Calculated properties

the gas-phase reaction Ca(OiPr)2 → Ca(OH)(OiPr) + propene; PBE0-D3(BJ) (remark: not checked against measurements); molar enthalpy of reaction, Δ_rH_m, at 298 K: 71.0 kJ mol⁻¹; reaction entropy change at 298 K, 1 bar: 169 J/(mol K)
amorphous InGaZnO4 of low density (5.24 g/cm³), O atom (bonded to 2 In and 1 Ga; 2.98 Å from the defect) at an O vacancy holding one H (charge +1; as H on metal; the missing O was bonded to 2 Ga and 1 Zn; nearest metals Ga at 1.8 Å, Ga at 2.1 Å, Zn at 2.7 Å, In at 3.6 Å and In at 3.9 Å); r2SCAN (remark: such values missed their lab check; a learned potential made the glass); electric quadrupole coupling constant C_Q of the O-17 nucleus: 4.35 MHz; quadrupolar asymmetry parameter η_Q: 0.86
ferroelectric o-phase (Pca21) Hf0.5Zr0.5O2 (001) layer between two grounded Ti-terminated TiB2 (0001) contacts, 8 cation planes thick, ordered alloy, AlB2-type TiB2 strained to fit the film, abrupt single-domain model, polarization counted from cubic fluorite, planes counted from the interface that the polarization points away from; r2SCAN+rVV10 (remark: not checked against measurements); mean cation Bader charge q_Bader in cation plane 7: 2.62 e; mean cation Bader charge q_Bader in cation plane 8: 1.89 e
reaction of the HF2⁻ anion with Ga(OH)F(H2O)–OGa(OH)2(H2O) (model compound for Ga2O3) that cleaves the Ga–O linkage in water, extra explicit waters: 3, etchant: 1 M, path: new group binds to the metal first; ωB97M-V/SMD//B3LYP-D4 (remark: this method missed its lab check; includes the metal's uptake of water; the metal may hold too few waters; forms with a further bridge, which can be much lower, were left out); electronic energy of the product complex relative to the isolated reactants: -118.4 kJ mol⁻¹
gaseous MoCp2(OMe), name: bis(cyclopentadienyl)(methoxo)molybdenum; ωB97M-V//ωB97X-D3(BJ); ground-state 2S + 1 value: 2
aqueous conversion of [RuO(H2O)5]²⁺ (octahedral, triplet) to [Ru(OH)2(H2O)4]²⁺ (octahedral, singlet), water gained or lost referenced to the liquid; r2SCAN-D4/SMD//B3LYP-D4 with no outer waters (remark: not checked against measurements); standard-state Gibbs free energy change (25 °C): 16.7 kJ mol⁻¹
N_O in amorphous In-Ga-Zn-O (In:Ga:Zn = 10:1:1), charge +1, as N bonded to an O, with O bonded to In at 2.08 Å, Ga at 2.32 Å, and N bonded to Ga at 1.88 Å, In at 2.19 Å, In at 2.29 Å; r2SCAN (remark: a learned potential made the glass); O-N bond length: 1.515 angstrom; highest harmonic wavenumber of the defect with the host atoms frozen: 799 cm-1; q_Bader of that O: -0.85 e; q_Bader of that N: -0.93 e
RuF3 adsorbed on the Al-terminated RuAl(100) surface pre-covered by 4.7 I nm⁻², 1.07 nm² surface supercell; optB88-vdW//rev-vdW-DF2 (remark: the same calculation in rev-vdW-DF2 missed its lab check on clean surfaces); adsorption energy (negative values indicate binding): -6.69 eV